First-principles data

compound; functional; remark; result
P6_3mc MoN(11-20) on top of Fm-3m Li2O(111); r2SCAN+rVV10 with HSE06 band edges; this method failed a lab check: a barrier's change between two metals on one substrate; "n-type Schottky barrier height 2.76 eV; p-type Schottky barrier height 3.90 eV"
Cmcm SrSn(010) on P63/mmc WSe2(0001); r2SCAN+rVV10 with HSE06 band edges; this method failed a lab check: a barrier's change between two metals on one substrate; "n-type Schottky barrier height 0.34 eV; p-type Schottky barrier height 1.07 eV"
graphite/single-layer MoTe2; r2SCAN+rVV10 with HSE06 band edges; this method failed a lab check: a barrier's change between two contacts, against spectra; "n-type Schottky barrier height 0.882 eV; p-type Schottky barrier height 0.494 eV"
amorphous B0.8Hf0.2O1.6 on monolayer MoTe2; r2SCAN with hybrid band edges; "a learned potential made the glass; this method failed its lab check"; "ΔE_c (B0.8Hf0.2O1.6 minus MoTe2) 2.678 eV; ΔE_v (barrier for holes from MoTe2 into B0.8Hf0.2O1.6) 4.985 eV"
InP(110) with a Ni2Si overlayer; r2SCAN with HSE06 band edges; "this method failed a lab check: a barrier's change between two contacts on one III–V crystal; this method failed a lab check: a barrier's change between two nitrides or other such compounds on Si or Ge"; "n-type Schottky barrier height 0.21 eV; p-type Schottky barrier height 1.13 eV"
SiGe(110) with a CoSi2 overlayer; r2SCAN with HSE06 band edges; -; "n-type Schottky barrier height 0.72 eV; p-type Schottky barrier height 0.31 eV"
a-SiO1.45N0.36/4H-SiC heterojunction; r2SCAN with hybrid band edges; "a learned potential made the glass; this method failed a lab check: barrier for electrons"; ΔE_c (SiO1.45N0.36 minus 4H-SiC) 2.499 eV
TiAl(101) on a bixbyite-structured In2O3(110) substrate; r2SCAN+rVV10 with HSE06 band edges; the interface didn't stay intact; n-type Schottky barrier height -0.55 eV